{"compound": "the reaction RhF6(g) + 3 CH3CH2OH(g) → Rh(s) + 3 CH3CHO(g) + 6 HF(g)", "method": "r²SCAN+rVV10//rev-vdW-DF2", "remark": "this method missed its lab check, putting depositions too far uphill", "ZPE-uncorrected reaction energy (electronic energies only) [eV]": -4.22, "reaction free energy at 200 °C with each gas at 1 bar [eV]": -8.15, "reaction free energy at 300 °C with each gas at 1 bar [eV]": -8.87, "reaction free energy at 400 °C with each gas at 1 bar [eV]": -9.61}
{"compound": "reaction Ti(N(CH3)2)3Cp(g) + 3 Al(CH3)3(g) → Al3Ti(s) + 3 CH3NCH2(g) + 7 C2H4(g) + 7/2 H2(g)", "method": "rev-vdW-DF2", "remark": "this method missed its lab check, putting depositions too far uphill", "ZPE-uncorrected reaction energy (electronic energies only) [eV]": 8.80, "reaction free energy at 200 °C with each gas at 1 bar [eV]": 2.26, "reaction free energy at 300 °C with each gas at 1 bar [eV]": 1.08, "reaction free energy at 400 °C with each gas at 1 bar [eV]": -0.08}
{"compound": "reaction Mo(N(CH3)2)4(g) + 2 CH3CH(CH3)OH(g) → Mo(s) + 2 CH3C(CH3)O(g) + 4 HN(CH3)2(g)", "method": "RPBE//rev-vdW-DF2", "remark": "this method missed its lab check, putting depositions too far uphill", "ZPE-uncorrected reaction energy (electronic energies only) [eV]": -0.99, "reaction free energy at 200 °C with each gas at 1 bar [eV]": -3.49, "reaction free energy at 300 °C with each gas at 1 bar [eV]": -3.98, "reaction free energy at 400 °C with each gas at 1 bar [eV]": -4.47}
{"compound": "reaction NiCp(NO)(g) + Si2H6(g) → NiSi2(s) + 1/3 CpH(g) + 2/3 C2H2(g) + HCN(g) + CO(g) + 10/3 H2(g)", "method": "RPBE//rev-vdW-DF2", "remark": "this method missed its lab check, putting depositions too far uphill", "ZPE-uncorrected reaction energy (electronic energies only) [eV]": 0.44, "reaction free energy at 200 °C with each gas at 1 bar [eV]": -2.60, "reaction free energy at 300 °C with each gas at 1 bar [eV]": -3.15, "reaction free energy at 400 °C with each gas at 1 bar [eV]": -3.72}
{"compound": "reaction Ru(acac)3(g) + 24 N2O(g) → Ru(s) + 15 CO2(g) + 21/2 H2(g) + 24 N2(g)", "system": "acac: acetylacetonate", "method": "r²SCAN+rVV10//rev-vdW-DF2", "remark": "this method missed its lab check, putting depositions too far uphill", "ZPE-uncorrected reaction energy (electronic energies only) [eV]": -53.59, "reaction free energy at 200 °C with each gas at 1 bar [eV]": -72.80, "reaction free energy at 300 °C with each gas at 1 bar [eV]": -76.15, "reaction free energy at 400 °C with each gas at 1 bar [eV]": -79.56}
{"compound": "the reaction MoOCl4(g) + 5/2 Si2H6(g) → MoSi2(s) + 2 SiCl2(g) + SiO(g) + 15/2 H2(g)", "method": "r²SCAN+rVV10//rev-vdW-DF2", "remark": "this method missed its lab check, putting depositions too far uphill", "ZPE-uncorrected reaction energy (electronic energies only) [eV]": 0.46, "reaction free energy at 200 °C with each gas at 1 bar [eV]": -3.83, "reaction free energy at 300 °C with each gas at 1 bar [eV]": -4.63, "reaction free energy at 400 °C with each gas at 1 bar [eV]": -5.44}
{"compound": "the reaction W(CO)6(g) + 2/3 Si3H8(g) → WSi2(s) + 6 CO(g) + 8/3 H2(g)", "method": "RPBE//rev-vdW-DF2", "remark": "this method missed its lab check, putting depositions too far uphill", "ZPE-uncorrected reaction energy (electronic energies only) [eV]": 3.35, "reaction free energy at 200 °C with each gas at 1 bar [eV]": -1.34, "reaction free energy at 300 °C with each gas at 1 bar [eV]": -2.23, "reaction free energy at 400 °C with each gas at 1 bar [eV]": -3.10}
{"compound": "reaction Al(CH3CH(CH2)CH3)3(g) + Rh(acac)(CO)2(g) → RhAl(s) + CH3CCC(CH3)O(g) + 3 CH3C(CH2)CH3(g) + 2 CO(g) + H2(g) + H2O(g)", "system": "acac: acetylacetonate", "method": "RPBE//rev-vdW-DF2", "remark": "this method missed its lab check, putting depositions too far uphill", "ZPE-uncorrected reaction energy (electronic energies only) [eV]": 2.17, "reaction free energy at 200 °C with each gas at 1 bar [eV]": -2.83, "reaction free energy at 300 °C with each gas at 1 bar [eV]": -3.76, "reaction free energy at 400 °C with each gas at 1 bar [eV]": -4.68}
{"compound": "the reaction 3 Ir(Me-amd)(CO)2(g) + 5 SiH3N(CH3)2(g) → Ir3Si5(s) + 3 CH3CHNCH3(g) + 5 CH3NCH2(g) + 3 HCN(g) + 6 CO(g) + 23/2 H2(g)", "system": "Me-amd: N,N'-dimethylacetamidinate", "method": "r²SCAN+rVV10//rev-vdW-DF2", "remark": "this method missed its lab check, putting depositions too far uphill", "ZPE-uncorrected reaction energy (electronic energies only) [eV]": 11.91, "reaction free energy at 200 °C with each gas at 1 bar [eV]": -2.99, "reaction free energy at 300 °C with each gas at 1 bar [eV]": -5.62, "reaction free energy at 400 °C with each gas at 1 bar [eV]": -8.26}
{"compound": "reaction Ir(acac)3(g) + 3/2 SiH(CH3)3(g) → Ir(s) + 3/2 SiH3OC(CH3)(CHC(CH3)(O))(g) + 3/2 Hacac(g) + 9/4 C2H4(g)", "system": "Hacac: acetylacetone (enol), acac: acetylacetonate", "method": "optB88-vdW//rev-vdW-DF2", "remark": "this method missed its lab check, putting depositions too far uphill", "ZPE-uncorrected reaction energy (electronic energies only) [eV]": 2.85, "reaction free energy at 200 °C with each gas at 1 bar [eV]": 0.31, "reaction free energy at 300 °C with each gas at 1 bar [eV]": -0.14, "reaction free energy at 400 °C with each gas at 1 bar [eV]": -0.59}
{"compound": "reaction 1/2 Co2(CO)8(g) + 2/3 Si3H8(g) → CoSi2(s) + 4 CO(g) + 8/3 H2(g)", "method": "r²SCAN+rVV10//rev-vdW-DF2", "remark": "this method missed its lab check, putting depositions too far uphill", "ZPE-uncorrected reaction energy (electronic energies only) [eV]": 1.44, "reaction free energy at 200 °C with each gas at 1 bar [eV]": -2.16, "reaction free energy at 300 °C with each gas at 1 bar [eV]": -2.84, "reaction free energy at 400 °C with each gas at 1 bar [eV]": -3.51}
{"compound": "reaction 3/4 RhSi(s) + SiHCl3(g) → 1/4 Rh3Si4(s) + 3/4 SiCl4(g) + 1/2 H2(g)", "method": "optB88-vdW//rev-vdW-DF2", "remark": "not checked against measurements", "ZPE-uncorrected reaction energy (electronic energies only) [eV]": 0.02, "reaction free energy at 200 °C with each gas at 1 bar [eV]": -0.05, "reaction free energy at 300 °C with each gas at 1 bar [eV]": -0.06, "reaction free energy at 400 °C with each gas at 1 bar [eV]": -0.07}
{"compound": "the reaction TaF5(g) + 5 AlCl3(g) + 5/2 H2(g) → Ta(s) + 5 AlCl2F(g) + 5 HCl(g)", "method": "optB88-vdW//rev-vdW-DF2", "remark": "this method missed its lab check, putting depositions too far uphill", "ZPE-uncorrected reaction energy (electronic energies only) [eV]": 4.40, "reaction free energy at 200 °C with each gas at 1 bar [eV]": 3.11, "reaction free energy at 300 °C with each gas at 1 bar [eV]": 2.84, "reaction free energy at 400 °C with each gas at 1 bar [eV]": 2.57}
{"compound": "reaction TaCp(CO)4(g) + 9/2 [Al(CH3)2Cl]2(g) + 5 H2(g) → Al3Ta(s) + 6 Al(CH3)3(g) + CpH(g) + 4 CO(g) + 9 HCl(g)", "method": "optB88-vdW//rev-vdW-DF2", "remark": "this method missed its lab check, putting depositions too far uphill", "ZPE-uncorrected reaction energy (electronic energies only) [eV]": 20.28, "reaction free energy at 200 °C with each gas at 1 bar [eV]": 12.57, "reaction free energy at 300 °C with each gas at 1 bar [eV]": 11.07, "reaction free energy at 400 °C with each gas at 1 bar [eV]": 9.60}
{"compound": "reaction Ni(CH2CHCH2)2(g) + AlI3(g) → NiAl(s) + 3 C2H2(g) + 1/2 H2(g) + 3 HI(g)", "method": "optB88-vdW//rev-vdW-DF2", "remark": "this method missed its lab check, putting depositions too far uphill", "ZPE-uncorrected reaction energy (electronic energies only) [eV]": 7.66, "reaction free energy at 200 °C with each gas at 1 bar [eV]": 3.93, "reaction free energy at 300 °C with each gas at 1 bar [eV]": 3.28, "reaction free energy at 400 °C with each gas at 1 bar [eV]": 2.63}
{"compound": "the reaction Co(acac)2(g) + AlI3(g) → CoAl(s) + 2 CH3CHCH2(g) + 11/3 CO(g) + 3/2 I2(g) + 1/3 CH4(g) + 1/3 H2O(g)", "system": "acac: acetylacetonate", "method": "optB88-vdW//rev-vdW-DF2", "remark": "this method missed its lab check, putting depositions too far uphill", "ZPE-uncorrected reaction energy (electronic energies only) [eV]": 5.96, "reaction free energy at 200 °C with each gas at 1 bar [eV]": 1.18, "reaction free energy at 300 °C with each gas at 1 bar [eV]": 0.28, "reaction free energy at 400 °C with each gas at 1 bar [eV]": -0.61}